First-principles data

Formula & Symmetry & System & Theory & Remark & Result \\
\hline
gaseous ZnMe(NiPr2) & - & name: (diisopropylamido)(methyl)zinc & binary-encounter-Bethe (BEB) theory on G0W0 levels//ωB97X-D3(BJ) & this method missed its lab check & peak total electron-impact ionization cross section 26.1 Å² \\
bare Co(0001) surface & - & C atom (bonded to 4 C) of intact adsorbed tBuCOOH, 1.19 nm⁻² coverage & r2SCAN+rVV10 & - & shortest bond length C-C 1.50 Å; longest bond length C-C 1.54 Å; height above the adsorbate-free surface's top heavy atom 4.0 Å \\
Mg1 Se4 Zn3 & P$\bar{4}$3m & vanadium replacing Mg, ordered alloy & DD-RSH-CAM & this method missed its lab check on levels & emission width at 300 K (electron capture at charge +1) 0.39 eV \\
cassiterite (stannic oxide) & - & Y replacing Sn (Y$_{\mathrm{Sn}}$), spin-polarized, total moment 1 μB at charge state 0 and 0 μB at charge state -1 & DD-r2SCAN + one-dimensional multiphonon theory with HSE06 coupling & other routes probably dominate; such values missed their lab check badly, and real capture can be far faster & direct multiphonon capture cross-section at 300 K (electron capture at charge 0) 6.6e-24 cm² \\
180° domain wall on (010) in ferroelectric orthorhombic Pca2_1 ZrO$_2$ with Ce substituted for Zr at the wall & - & defect at (0, 0, 0) of the nonpolar prototype cell, charge state 0, one per 54 Å² of a wall that preserves the tetragonal pattern and polar-layer registry and moves with each O staying in its cation tetrahedron & LDA on r2SCAN+rVV10 geometries & not checked against measurements; may be far too low, as this method favours a form midway through the step & barrier for the wall to step through the defect (easier direction) 0.129 eV; barrier for the wall to step through the defect (harder direction) 0.260 eV; barrier for the same area of wall without the defect 0.174 eV \\
WN & Pm-3m & dissolved Cd, rich limits set by the pure elements or spontaneous vacancies, ignoring other compounds & RPBE on r2SCAN geometries & not checked against measurements & equilibrium activation energy of diffusion as an interstitial, from its most stable site (W-rich) 5.14 eV; equilibrium activation energy of diffusion as an interstitial, from its most stable site (N-rich) 5.61 eV \\
amorphous In-Ga-Zn oxide (In:Ga:Zn = 1:4:1) & - & Ga atom (bonded to 4 O; 2.54 Å from the defect) at interstitial H (charge -1; as a hydroxyl; nearest metals Ga at 2.5 Å, Ga at 2.6 Å, In at 2.8 Å, Ga at 2.8 Å and Ga at 3.6 Å) & r2SCAN & such values missed their lab check; a learned potential made the glass; metals trap two of the electrons, and in HSE06 such forms are almost never as stable as charge +1 & quadrupole coupling C_Q of ⁷¹Ga -20.1 MHz; field-gradient asymmetry η 0.66 \\
protolytic equilibrium [Hf(C$_6$H$_4$O$_2$)$_2$(H$_2$O)$_3$] ⇌ [Hf(C$_6$H$_4$O$_2$)$_2$(OH)(H$_2$O)$_2$]⁻ + H⁺ in aqueous medium & - & ligand, in any protonation state: catecholate & PBE0-D3(BJ)/SMD//B3LYP-D4 with no outer waters and a literature proton hydration energy & the same calculation in ωB97M-V/SMD missed its lab check; the method's mean absolute error on like measurements is 4.1 log units & pKa at 25 °C 4.5 \\